With r2SCAN, we obtain for InPaO4 in P4/mmm a D_calc of 9.14 g/cm^3 and a crystal binding energy relative to isolated atoms of 6.29 eV/atom. Calculations on K2SrBr3Cl in Pmc21 with r2SCAN yield a D_calc of 2.94 g/cm^3, an energy relative to competing phases of 18 meV/atom and a crystal binding energy relative to isolated atoms of 3.51 eV/atom. With r²SCAN+rVV10, we obtain for spinel CuInSnS₄ in Imma, orthorhombic a D_calc of 4.91 g/cm^3, an energy relative to competing phases of -27 meV/atom and a crystal binding energy relative to isolated atoms of 3.83 eV/atom. Measurements on CuInSnS4 (cubic, Fd-3m) find a density of 4.906 g/cm³ (calculated from X-ray cell). Calculations on NbIO₆ in P4̄2₁m, tetragonal with r²SCAN+rVV10 yield a D_calc of 5.37 g/cm^3, an energy relative to competing phases of 219 meV/atom and a crystal binding energy relative to isolated atoms of 4.36 eV/atom. With r2SCAN, we obtain for LaPdBi₂ in P4/nmm, tetragonal a D_calc of 9.96 g/cm^3, an energy relative to competing phases of 25 meV/atom, a crystal binding energy relative to isolated atoms of 3.95 eV/atom and a DOS at the Fermi level of 0.67 per eV per atom. Calculations on Li₃Ba₄SiP₂ in R3m, rhombohedral with r2SCAN yield a D_calc of 3.41 g/cm^3 and a crystal binding energy relative to isolated atoms of 3.19 eV/atom. With r2SCAN, we obtain for PdGe₂Te₂Se₂ in R3̄m, rhombohedral a D_calc of 6.24 g/cm^3, an energy relative to competing phases of 50 meV/atom, a crystal binding energy relative to isolated atoms of 3.30 eV/atom and a DOS at the Fermi level of 0.16 per eV per atom. Calculations on NaNi₃O₆ in C2/m, monoclinic with r2SCAN yield a D_calc of 4.27 g/cm^3, an energy relative to competing phases of -14 meV/atom and a crystal binding energy relative to isolated atoms of 4.39 eV/atom.